Calculated properties

HSE06@PBE run on Cd3ZnSe4 (space group P21) finished: calculated bandgap = 1.54 eV
AM05 run on InAg (space group #221) finished: calculated bandgap = 0.00 eV
rev-vdW-DF2 run on cubic Na3SbS4, -2% axial strain in the [111] direction finished: calculated bandgap = 1.67 eV
mBJ run on Al3In5N8 (space group #12), ordering with C2/m symmetry, 50% of pairs unlike (remark: doubtful: the cells may differ in a second way, such as a distortion that only some of them made, so their differences needn't come from the stated change) finished: calculated bandgap = 2.10 eV
HSE06@PBE run on Sn2GeSiO8 (space group #6), biaxial ε∥ = +0.75%, (001) plane finished: calculated bandgap = 3.26 eV
HSE06@PBE run on NbS2Cl2 (space group #12), -2.4% axial strain along [100] at fixed cross-section finished: calculated bandgap = 2.33 eV [lab value: unstrained NbS2Cl2 (C2/m): band gap 1.89 eV (single crystal, 298 K, indirect, optical absorption)]
rev-vdW-DF2 run on Sn2CdSe2Te (space group #5), ordering with C2 symmetry, 50% of pairs unlike finished: calculated bandgap = 0.00 eV
PBE run on LuAl3O6 (space group R3) finished: calculated bandgap = 5.05 eV
HSE06 run on 2H-SiGe, -1.5% axial strain in the [1-100] direction finished: calculated bandgap = 0.76 eV [lab value: Si0.5Ge0.5 (alloy, amorphous): optical gap 1.43 eV (film, hydrogenated a-Si,Ge:H, about 50 at.% Ge, magnetron sputtered, Tauc plot)]
r2SCAN run on Ti2Si3C5 (space group #160), biaxial ε∥ = -1.2%, (0001) plane finished: calculated bandgap = 1.14 eV
PW91 run on NbTaCN (space group #156), biaxial ε∥ = +1.2%, (0001) plane finished: calculated bandgap = 0.00 eV
HSE06@PBE run on TlI (space group #225) finished: calculated bandgap = 2.47 eV [lab value: TlI (Cmcm): band gap 2.8 eV]
HSE06 run on hexagonal BN finished: calculated bandgap = 4.73 eV [lab value: band gap 6.5 eV (hexagonal, approximate value)]
GLLB-SC run on WSnO5 (space group #107) finished: calculated bandgap = 4.37 eV
TPSS run on TaSiC2 (space group P63mc), +1.5% uniaxial strain along [1-100] finished: calculated bandgap = 0.00 eV
r2SCAN run on SiCN2H5BrCl2 (space group #25), under 1.5 GPa finished: calculated bandgap = 1.16 eV